formula  case  functional  remark  result
amorphous SiO2 with 4.1 OH/nm²  reaction O-H* + Ru(acac)2(CO)2 → O-Ru(acac)(CO)2* + Hacac (Ru(acac)2(CO)2 = bis(acetylacetonato)dicarbonylruthenium) at a full inhibitor layer of acetic acid (bound by AcOH + OH* → C2H3O2* + H2O; 3.4 per nm²), simulation cell cross-section 1.45 nm²  optB88-vdW//r2SCAN+rVV10  not checked against measurements; one patch of a glass that a learned potential made; other bonds change too; the slab has a lower form  reaction energy (from the separated reactants to the adsorbed products) 0.26 eV; reaction energy (from the separated reactants to the separated products) 0.45 eV
wurtzite AlN(0001) capacitor with short-circuited W(110) electrodes  10 cation planes thick, bcc W strained to fit the film, abrupt single-domain model, at the interface that the polarization points away from  r2SCAN+rVV10  not checked against measurements  areal density of contacts from the film's N to the electrode's W 21.6 per nm²; shortest length of contacts from the film's N to the electrode's W 2.15 Å; mean length of contacts from the film's N to the electrode's W 2.39 Å; areal density of contacts from the film's Al to the electrode's W 24.0 per nm²; shortest length of contacts from the film's Al to the electrode's W 2.73 Å; mean length of contacts from the film's Al to the electrode's W 3.00 Å
gas-phase DEA reaction SiFCl3 + e⁻ → SiCl3⁻ + F  -  B2GP-PLYP-D3(BJ)//ωB97X-D3(BJ)  not checked against measurements  thermochemical threshold energy at 0 K 3.69 eV
low-density a-InGaZnO4 (ρ = 5.24 g/cm³)  In atom (neighbours O at 2.08, 2.09, 2.10, 2.16 and 2.34 Å; nearest metal Ga at 2.99 Å; 2.96 Å from the defect) at an O vacancy holding two H (charge +1; as two H on metals; the missing O was bonded to 2 Ga and 2 Zn; nearest metals Ga at 1.8 Å, Zn at 2.1 Å, Ga at 2.7 Å, Zn at 3.0 Å and Zn at 3.6 Å)  LAK on r2SCAN geometries  a learned potential made the glass; the structure isn't a minimum in HSE06; the isotropic part lacks core polarization; this form is never the stable one in HSE06  isotropic ¹¹⁵In hyperfine coupling -43.7 MHz; principal ¹¹⁵In hyperfine value (smallest in size) -42.6 MHz; principal ¹¹⁵In hyperfine value (middle in size) -43.4 MHz; principal ¹¹⁵In hyperfine value (largest in size) -45.1 MHz
gas-phase dissociation Mg(EtCp) → Mg + EtCp  -  B2GP-PLYP-D3(BJ)//ωB97X-D3(BJ)  not checked against measurements  bond dissociation energy at 0 K 1.90 eV
the Σ5 (430)/(100)[001] asymmetric tilt grain boundary in CsCl-type NiAl  -  RPBE  not checked against measurements  work of separation 2.60 J/m²
clean Ru(0001) surface  C atom (bonded to H and 2 C, and to Ru of the surface; one of 2 alike) of intact adsorbed Mo(C6H6)2, adsorbate coverage of 0.99 per nm²  r2SCAN ΔSCF on r2SCAN+rVV10 geometries  its lab check passed, but had no case like this; partly dissociated, with a bond stretched by over 18%; at best metastable, as a reacted form is lower  core-level C 1s binding energy (from the Fermi level, calibrated to one measured line) 284.42 eV
gas-phase dissociation Hf(OiPr)3 → Hf(OiPr)2 + OiPr  -  B2GP-PLYP-D3(BJ)//ωB97X-D3(BJ)  not checked against measurements  bond dissociation energy at 0 K 5.00 eV
dissociation of adsorbed CH2NH into adsorbed CH2N and H on the Hf/N-terminated HfN(100) surface  -  rev-vdW-DF2  this method missed its lab check; the program warned about an electronic state  activation barrier from the adsorbed reactant 1.52 eV; energy of the transition state relative to the gas-phase reactant -0.46 eV
gas-phase reaction AlH(CH3)I → AlH(CH3) + I  -  RPBE//PBE0-D3(BJ)  not checked against measurements  reaction enthalpy at 298 K 320.8 kJ/mol
amorphous Ta2O5 with 4.7 OH/nm²  MoO2Cl2 adsorbed on a full inhibitor layer of aniline (bound by aniline + OH* → C6H6N* + H2O; 3.9 per nm²), less one molecule per cell,, simulation cell cross-section 1.27 nm²  r2SCAN+rVV10  not checked against measurements; one patch of a glass that a learned potential made; the slab has a lower form  molecular adsorption energy (negative if bound) -0.65 eV
monoclinic P21/c Hf0.5Zr0.5O2 with 12.5% cation-site In doping and 3.12% of O sites vacant for charge compensation  stress-free, Hf14Zr14In4O62 SQS supercell, one configuration  HSE  -  mean static permittivity (at fixed strain) 17.5; lowest principal static permittivity (at fixed strain) 15.1; middle principal static permittivity (at fixed strain) 17.8; highest principal static permittivity (at fixed strain) 19.4
the reactant complex of the gas-phase reaction Al(CH3CH(CH3)O)(CH3)2 + cyclo[NHSiH2NHSiH2] → Al(cyclo[NSiH2NHSiH2])(CH3CH(CH3)O)(CH3) + CH4  singlet; second reactant: a molecular model of a silazane ring of two Si; surface modeled: silicon nitride  r2SCAN-D4//ωB97X-D3(BJ)  not checked against measurements; a structure keeps a stray imaginary mode  enthalpy at 298 K relative to the separated reactants -93.6 kJ/mol
gas-phase electron-impact dissociative ionization e + SF2Cl → SF2⁺ + Cl + 2e  -  r2SCAN-D4//ωB97X-D3(BJ)  not checked against measurements  thermochemical threshold energy at 0 K 11.36 eV
O⁺ fragment ion production via e⁻ + POBr3 → PBr3 + O⁺ + 2e⁻ in the gas phase  -  ωB97M-V//ωB97X-D3(BJ)  not checked against measurements  thermochemical threshold energy at 0 K 18.82 eV
B2H6/fluorinated m-HfO2(-111) (18.3 F nm⁻²)  non-dissociative adsorption, θ = 0.76 nm⁻²  r2SCAN+rVV10  the surface is metastable, as it has a lower form  deformation energy of the surface 0.11 eV; deformation energy of the adsorbate 0.03 eV; interaction energy of the deformed adsorbate and surface -0.52 eV; nonlocal dispersion term of the adsorption energy -0.23 eV